Computed values

Crystal & Symmetry & System & Theory & Net magnetic moment [μB per atom] \\
\hline
CoNi5 intermetallic & Cmmm & (010) slab, film thickness 10.4 Å & r²SCAN & 0.9 \\